isolated slab with 5 metal-atom layers built from bulk Fm-3m ZrO<sub>2</sub> in the (111) orientation, at -3% biaxial strain, bare, held to its symmetry / r2SCAN+rVV10 (remark: not checked against measurements; keeps its phase only while its symmetry is held) / mean cation–O bond length for 3-coordinate O at the surface 2.18 Å / mean Bader charge of 3-coordinate oxygen at the surface -1.34 e / mean cation–O bond length for 4-coordinate O at the surface 2.17 Å / mean Bader charge of 4-coordinate oxygen at the surface -1.35 e
a free-standing (110) film of 3 cation layers cut from cubic (Fm-3m) HfO2, bare, held to its symmetry / r2SCAN+rVV10 (remark: not checked against measurements; keeps its phase only while its symmetry is held) / mean cation–O bond length for 3-coordinate O at the surface 2.18 Å / mean Bader charge of 3-coordinate oxygen at the surface -1.33 e
freestanding (011)-oriented Hf<sub>0.5</sub>Zr<sub>0.5</sub>O<sub>2</sub> thin film 8 cation layers thick, cut from the ferroelectric orthorhombic Pca2_1 phase, polar along c, Hf and Zr ordered in alternate layers, after adsorption of 5 H<sub>2</sub>O on each face of the 37 Å² cell / r2SCAN+rVV10 (remark: not checked against measurements) / average metal–oxygen bond distance for O bonded to 3 cations at the negatively poled surface 2.07 Å / mean net atomic charge from Bader analysis for oxygen bonded to 3 cations on the face at the negative end of the polarisation -1.28 e / avg. OH–cation bond length (OH bound to 1 cation, negative polar face) 2.07 Å / average Bader charge of OH coordinated to 1 cation on the negatively polarized surface -0.67 e / mean distance from OH to its 2 neighboring cations at the surface with negative polarization charge 2.16 Å / ⟨q<sub>Bader</sub>⟩ for OH coordinated by 2 cations on the negative polar face -0.70 e